Simulation summary

r²SCAN run on low-density amorphous InGaZnO4 (5.24 g/cm³), O atom (bonded to 1 In, 1 Ga and 2 Zn at 1.91 to 2.17 Å), no defects, quench #6 (remark: such values missed their lab check; a learned potential made the glass; the sign means little, as η is near 1) finished: quadrupole coupling C_Q of ¹⁷O = 2.82 MHz, field-gradient asymmetry η = 0.96
r²SCAN run on In-Ga-Zn oxide (amorphous, 1:3:6 metal atomic ratio), O atom (bonded to 1 In, 1 Ga and 2 Zn at 1.85 to 2.20 Å), no defects, quench #2 (remark: such values missed their lab check; a learned potential made the glass) finished: quadrupole coupling C_Q of ¹⁷O = -3.14 MHz, field-gradient asymmetry η = 0.38
HSE06 on r2SCAN geometries run on In-Ga-Zn oxide (amorphous, 1:3:2 metal atomic ratio), O atom (bonded to 1 In and 2 Ga; 2.97 Å from the defect) at an O vacancy holding two H (charge +2; as one H on metal and a hydroxyl; the missing O was bonded to 2 In, 1 Ga and 1 Zn; nearest metals Ga at 1.7 Å, In at 2.2 Å, Zn at 2.6 Å, In at 2.7 Å and Ga at 3.7 Å) (remark: such values missed their lab check; a learned potential made the glass) finished: quadrupole coupling C_Q of ¹⁷O = 4.30 MHz
LAK on r2SCAN geometries run on a-In-Ga-O (cation ratio In:Ga = 1:1), O atom (neighbours Ga at 1.82 Å (which has 4 O), Ga at 2.05 Å (5 O), In at 2.19 Å (5 O); 2.48 Å from the defect) at an O vacancy holding one H (charge -1; as H on metal; the missing O was bonded to 1 In and 2 Ga; nearest metals In at 1.5 Å, Ga at 1.7 Å, Ga at 2.7 Å, Ga at 3.5 Å and In at 3.7 Å) (remark: such values missed their lab check; a learned potential made the glass; metals trap two of the electrons, and in HSE06 such forms are almost never as stable as charge +1) finished: quadrupole coupling C_Q of ¹⁷O = 5.40 MHz, field-gradient asymmetry η = 0.10
LAK on r2SCAN geometries run on amorphous Ga-Zn oxide (Ga:Zn = 1:1), O atom (bonded to 4 Zn; 3.04 Å from the defect) at an O vacancy (charge +2; the missing O was bonded to 2 Ga and 1 Zn; nearest metals Zn at 2.7 Å, Ga at 2.7 Å, Ga at 3.1 Å, Zn at 3.7 Å and Ga at 3.8 Å) (remark: such values missed their lab check; a learned potential made the glass) finished: quadrupole coupling C_Q of ¹⁷O = 1.88 MHz
HSE06 on r2SCAN geometries run on amorphous In-Ga-Zn oxide (In:Ga:Zn = 2:1:1), O atom (bonded to 3 In; 3.00 Å from the defect) at an O vacancy holding one H (charge -1; as H on metal; the missing O was bonded to 4 In; nearest metals In at 1.9 Å, In at 2.4 Å, In at 2.7 Å, In at 2.9 Å and In at 3.5 Å) (remark: such values missed their lab check; a learned potential made the glass; it may ionize in a larger cell; metals trap two of the electrons, and in HSE06 such forms are almost never as stable as charge +1) finished: quadrupole coupling C_Q of ¹⁷O = 4.51 MHz
LAK on r2SCAN geometries run on In-Ga-Zn oxide (amorphous, 5:1:6 metal atomic ratio), O atom (bonded to 2 In and 1 Ga; 3.64 Å from the defect) at interstitial H (charge +1; as a hydroxyl; nearest metals Zn at 2.2 Å, Zn at 2.5 Å, In at 2.6 Å, In at 2.7 Å and Ga at 2.9 Å) (remark: such values missed their lab check; a learned potential made the glass) finished: quadrupole coupling C_Q of ¹⁷O = 4.49 MHz
HSE06 on r2SCAN geometries run on amorphous In-Ga-Zn oxide (In:Ga:Zn = 1:1:2), O atom (bonded to 1 In, 1 Ga and 2 Zn; 3.89 Å from the defect) at an O vacancy (charge +2; the missing O was bonded to 1 In, 1 Ga and 2 Zn; nearest metals Zn at 2.4 Å, In at 2.5 Å, Zn at 2.7 Å, Zn at 2.9 Å and Ga at 3.0 Å) (remark: such values missed their lab check; a learned potential made the glass; includes a lasting rearrangement of the glass) finished: quadrupole coupling C_Q of ¹⁷O = -2.03 MHz
HSE06 on r2SCAN geometries run on In-Ga-Zn oxide (amorphous, 3:1:2 metal atomic ratio), O atom (bonded to 2 In and 2 Zn; 3.98 Å from the defect) at interstitial H (charge -1; as H on metal; nearest metals Zn at 1.7 Å, In at 2.0 Å, Ga at 2.9 Å, Zn at 2.9 Å and Zn at 3.2 Å) (remark: such values missed their lab check; a learned potential made the glass; usually not the lowest form at this charge) finished: quadrupole coupling C_Q of ¹⁷O = 2.00 MHz
r²SCAN run on amorphous In-Ga-Zn oxide (In:Ga:Zn = 1:2:1), O atom (bonded to 2 Ga and 1 Zn; 2.54 Å from the defect) at an O vacancy holding one H (charge +1; as H on metal; the missing O was bonded to 3 Ga; nearest metals Ga at 1.9 Å, Ga at 2.3 Å, Ga at 2.3 Å, Zn at 2.5 Å and Ga at 3.4 Å) (remark: such values missed their lab check; a learned potential made the glass) finished: quadrupole coupling C_Q of ¹⁷O = 5.23 MHz, field-gradient asymmetry η = 0.16